{"formula": "MoHfSe4", "case": "free-standing 2D crystal, keeping the VMoSe4 lattice", "xc": "PBE", "DOS near EF (about ±0.2 eV) [states/eV per atom]": 0.529}
{"formula": "PtHfS4", "sg": "P2/m, monoclinic", "case": "+1.6% isotropic strain within the (100) plane", "xc": "PET-OMat-S+D3(BJ) (machine-learned potential)", "E(ε) − E(0) [meV/atom]": 4.560, "avg. in-plane stress (+ = tension) [GPa]": 2.157}
{"formula": "BN (boron nitride)", "case": "free-standing 2D crystal", "xc": "r²SCAN", "remark": "without LO-TO splitting", "highest-frequency Γ mode without LO–TO splitting [cm-1]": 1363}
{"formula": "RuAs (ruthenium arsenide)", "sg": "Pnma, orthorhombic", "case": "ε_[001] = -2%, uniaxial", "xc": "r²SCAN", "maximum distance from As to its first-shell neighbors [angstrom]": 2.567, "average strain perpendicular to the loading direction [%]": 0.907}
{"formula": "AlCdS2Cl", "sg": "P2/m, monoclinic", "xc": "MACE-MPA-0 (machine-learned potential)", "volume [Å³ per atom]": 24}
{"formula": "rock-salt hafnium nitride", "sg": "Fm-3m, cubic", "xc": "PBE", "remark": "without LO-TO splitting", "highest-frequency Γ mode without LO–TO splitting [cm-1]": 487}
{"formula": "zinc-blende gallium bismuthide", "xc": "LDA", "bulk modulus B0 [GPa]": 46}
{"formula": "MnCo2Fe3", "sg": "P-3m1, trigonal", "case": "+0.5% isotropic strain within the (0001) plane", "xc": "PBEsol", "net magnetic moment μ [Bohr magnetons per atom]": 2.1}